First-principles data

According to HSE06 hybrid DFT, Mn_Ga in hexagonal gallium(III) nitride (charge 0, spin 2, about C3v symmetry, nucleus: Ga with 4 N at 1.93 to 1.96 Å, 3.19 Å from the atom with the most spin, mean of 6 alike) (remark: the sign means little, as η is near 1) has a CQ(⁶⁹Ga) of 4.47 MHz and an asymmetry of the EFG tensor of 0.96.

At the HSE06 hybrid DFT level, P on O's site in beta-Ga2O3 (C2/m) (charge +2, spin 1/2, on the O site with 3 Ga at a mean 1.91 Å, about C1 symmetry, nucleus: Ga with 5 O at 1.92 to 2.09 Å and 1 P at 2.38 Å, 2.38 Å from the atom with the most spin) (remark: this charge is never the stable one) shows a CQ(⁶⁹Ga) of -15.8 MHz, an asymmetry of the EFG tensor of 0.49, a site spin magnetisation (Voronoi-cell integration) of 0.042 electrons, a site-projected net spin of s character (PAW sphere) of 0.008 electrons, a p-orbital spin population in the atom's PAW sphere of 0.014 electrons and a d-orbital spin population in the atom's PAW sphere of 0.009 electrons.

At the HSE06 hybrid DFT level, F on O's site next to interstitial F in InGaZnO4 (P2/m) (Ga and Zn ordered in rows, charge +1, spin 1/2, on the O site with 2 Ga and 2 Zn at a mean 1.99 Å, about C1 symmetry, nucleus: Ga with 4 O at 1.81 to 1.86 Å, 1.81 Å from the atom with the most spin) shows a CQ(⁶⁹Ga) of 8.66 MHz, an asymmetry of the EFG tensor of 0.82, a site spin magnetisation (Voronoi-cell integration) of -0.009 electrons, a site-projected net spin of s character (PAW sphere) of -0.004 electrons and a p-orbital spin population in the atom's PAW sphere of -0.008 electrons.